According to DFT-PBE, GeIrPtSi [Pm] (+3% biaxial strain in the (001) plane, other dimensions held) has an average nearest-neighbour interatomic distance of 2.459 Å, a shortest Si–neighbor distance in the first coordination shell of 2.416 Å and a largest Si–ligand distance in the first coordination shell of 3.027 Å.
According to DFT-PBEsol, ordered Hf0.4Zr0.6N [C2/m] (+3% shear strain between [001] and [010]) has an average nearest-neighbour interatomic distance of 2.224 Å, a shortest N–neighbor distance in the first coordination shell of 2.201 Å and a largest N–ligand distance in the first coordination shell of 2.327 Å.